Simulation summary

Task: estimate the r2SCAN + spin-orbit coupling result for valence-band holes in Li2PO2N (Cmc2_1, orthorhombic) (remark: The holes are so heavy that they may hop rather than move in bands, which the calculation assumes).
Answer: thermopower at 900 K for a doping level of 1e+18 cm⁻³ 911 μV/K, thermopower at 900 K for a doping level of 1e+19 cm⁻³ 712 μV/K, thermopower at 900 K for a doping level of 1e+20 cm⁻³ 514 μV/K and thermopower at 900 K for a doping level of 1e+21 cm⁻³ 315 μV/K

Q: What does r2SCAN + spin-orbit coupling give for Ba2LaAg5Se6 (C2/m)?
A: The S (undoped, highest-σ direction, 900 K) is -300 μV/K, the undoped Seebeck coefficient along the second-best conducting direction at 900 K is -568 μV/K and the Seebeck coefficient S of the undoped material at 900 K along the principal axis of lowest conductivity is 224 μV/K.

Task: estimate the r2SCAN result for SrC2-II (C2/c).
Answer: static dielectric constant 8.5

Q: What does r2SCAN give for BeGeAsP (I2_12_12_1, orthorhombic)?
A: The mean Be on-site force constant is 138 N/m, the mean Ge on-site force constant is 217 N/m, the mean As on-site force constant is 197 N/m and the mean P on-site force constant is 198 N/m.

Q: What does r2SCAN and r2SCAN+rVV10 give for PdSnS3 (C2/m, monoclinic)?
A: The ε∞ is 7.45, the ionic permittivity is 1.52, the optical refractive index is 2.73, the birefringence Δn is 0.675, the reflectivity below the band gap is 0.215 and the αel is 19.0 Å³ per formula unit.

Q: What does r2SCAN give for spinel Mg2GeO4?
A: The directionally averaged linear thermal expansion coefficient αL at 100 K is 1.4 ppm/K, the directionally averaged linear thermal expansion coefficient αL at 200 K is 4.7 ppm/K, the directionally averaged linear thermal expansion coefficient αL at 300 K is 6.8 ppm/K, the directionally averaged linear thermal expansion coefficient αL at 400 K is 7.9 ppm/K, the directionally averaged linear thermal expansion coefficient αL at 500 K is 8.5 ppm/K and the directionally averaged linear thermal expansion coefficient αL at 700 K is 9.1 ppm/K.

Task: estimate the r2SCAN + spin-orbit coupling result for conduction electrons in ThGeO4 (I4_1/amd, tetragonal).
Answer: thermopower at 300 K for a doping level of 1e+18 cm⁻³ -416 μV/K, thermopower at 300 K for a doping level of 1e+19 cm⁻³ -225 μV/K and thermopower at 300 K for a doping level of 1e+20 cm⁻³ -76 μV/K

Task: estimate the r2SCAN result for CsClO3 (R3m).
Answer: √⟨u²⟩ per Cartesian component for Cs at 0 K 0.050 Å, √⟨u²⟩ per Cartesian component for Cl at 0 K 0.056 Å and √⟨u²⟩ per Cartesian component for O at 0 K 0.080 Å

Task: estimate the r2SCAN and HSE06 result for alpha-AgSO4 (C2/c, monoclinic).
Answer: ε∞ 4.63, ionic permittivity 4.39, optical refractive index 2.15, birefringence Δn 0.625, reflectivity below the band gap 0.134 and αel 10.3 Å³ per formula unit

Task: estimate the r2SCAN+U and HSE06 result for Sr2FeTaO6 (P21/c).
Answer: ε∞ 4.51, ionic permittivity 33.4, optical refractive index 2.12, birefringence Δn 0.010, reflectivity below the band gap 0.129 and αel 16.1 Å³ per formula unit

Q: What does r2SCAN give for Lu5Y3O12 (I212121)?
A: The refractive index for polarisation parallel to the a-axis is 1.954, the refractive index nb (E ∥ b) is 1.955 and the index of refraction for c-polarized light is 1.956.

Task: estimate the r2SCAN result for AlSiP3 (Pnma, orthorhombic) (temp. 600 K).
Answer: κ_lat 5.3 W/m-K, monoisotopic lattice thermal conductivity 5.4 W/m-K, lattice thermal conductivity including grain-boundary scattering (100 nm grains) 3.8 W/m-K, lattice component of thermal diffusivity 2.4 mm²/s, volumetric specific heat at constant volume 2.21 MJ/(m³ K) and Cv-weighted anharmonic phonon linewidth as % of frequency 1.8

Task: estimate the r2SCAN result for HfFeSi (Pnma, orthorhombic).
Answer: mean Hf on-site force constant 209 N/m, mean Fe on-site force constant 160 N/m and mean Si on-site force constant 213 N/m

Q: What does r2SCAN give for YRhF6 (R-3, rhombohedral) (temp. 300 K)?
A: The κ_lat is 2.8 W/m-K, the monoisotopic lattice thermal conductivity is 2.8 W/m-K, the lattice thermal conductivity including grain-boundary scattering (100 nm grains) is 2.2 W/m-K, the lattice component of thermal diffusivity is 1.2 mm²/s, the volumetric specific heat at constant volume is 2.36 MJ/(m³ K) and the Cv-weighted anharmonic phonon linewidth as % of frequency is 3.5.

Q: What does r2SCAN give for NbO2 (P2_1/c, monoclinic)?
A: The DOS-weighted average phonon frequency ωav is 371 cm-1, the equivalent Debye temperature for the first phonon frequency moment is 712 K, the largest phonon band gap is 0 cm-1, the ZPE is 69.0 meV atom⁻¹ and the heat capacity per unit mass at constant volume and 298 K is 0.453 J/(g K).
Experimentally, NbO2 (tetragonal, I41/a) has a Debye temperature of 597.1 K (298 K, from elastic constants, Hill average from single-crystal constants, ultrasonic pulse).

Q: What does r2SCAN give for CoRu7 (P-6m2, hexagonal) (temp. 600 K) (remark: metallic, and in good metals electrons carry most of the heat; the lattice part leaves out scattering by electrons, so may be too high)?
A: The κ_lat is 9.7 W/m-K, the monoisotopic lattice thermal conductivity is 11 W/m-K, the lattice thermal conductivity including grain-boundary scattering (100 nm grains) is 8.2 W/m-K, the lattice component of thermal diffusivity is 3.2 mm²/s, the volumetric specific heat at constant volume is 3.08 MJ/(m³ K) and the Cv-weighted anharmonic phonon linewidth as % of frequency is 0.71.

Q: What does r2SCAN give for Ca3HfSi2O9 (P2_1/c, monoclinic)?
A: The ε∞ is 3.09, the ionic permittivity is 7.98, the optical refractive index is 1.76, the birefringence Δn is 0.021, the reflectivity below the band gap is 0.075 and the αel is 19.0 Å³ per formula unit.

Q: What does r2SCAN + spin-orbit coupling give for electrons in Au3NbTe4 (P-43m) (remark: The undoped crystal's own electrons and holes change the coefficient by 10 μV/K or more up to 10¹⁸ per cm³ at 900 K, and the second set's often at heavier doping and lower temperature too. Those values hang on the gap, and on giving electrons and holes the same relaxation time. r2SCAN usually makes a gap too narrow. HSE06 gives these bands a gap of 1.46 eV)?
A: The thermopower at 600 K for a doping level of 1e+18 cm⁻³ is -773 μV/K, the thermopower at 600 K for a doping level of 1e+19 cm⁻³ is -575 μV/K, the thermopower at 600 K for a doping level of 1e+20 cm⁻³ is -377 μV/K and the thermopower at 600 K for a doping level of 1e+21 cm⁻³ is -181 μV/K.

Q: What does r2SCAN+rVV10 give for Lu(OH)2Cl (Pnma, orthorhombic)?
A: The heat capacity per unit mass at constant volume and 298 K is 0.400 J/(g K).

Q: What does HSE06 + spin-orbit coupling give for BaCaAs2 (P-62m, hexagonal)?
A: The undoped Seebeck coefficient α at 300 K (scattering rate ∝ DOS) is -225 μV/K, the undoped Seebeck coefficient α at 600 K (scattering rate ∝ DOS) is -136 μV/K and the undoped Seebeck coefficient α at 900 K (scattering rate ∝ DOS) is -194 μV/K.

Q: What does r2SCAN give for BaZnSnF6 (P3, trigonal) (remark: without LO-TO splitting)?
A: The highest Γ-point phonon frequency is 454 cm-1.

Task: estimate the HSE06 + spin-orbit coupling result for conduction electrons in NbS2Br2 (P-1, triclinic).
Answer: largest ratio of power factor to scattering time at 300 K 9.0 ×10¹⁰ W/(m K² s), largest ratio of power factor to scattering time at 600 K 16 ×10¹⁰ W/(m K² s) and largest ratio of power factor to scattering time at 900 K 21 ×10¹⁰ W/(m K² s)

Task: estimate the r2SCAN + spin-orbit coupling result for valence-band holes in SrYAgSeS2 (Cmcm, orthorhombic).
Answer: maximum PF/τ at 300 K with a Seebeck coefficient of at least 100 μV/K in magnitude 9.3 ×10¹⁰ W/(m K² s)

Q: What does r2SCAN+U give for MnPO4 (C2/c, monoclinic) (temp. 600 K)?
A: The median group velocity vg of the heat carriers in the most thermally resistive direction is 1.9 km/s and the median lifetime of the phonons responsible for heat conduction along the hardest heat-flow direction is 2.2 ps.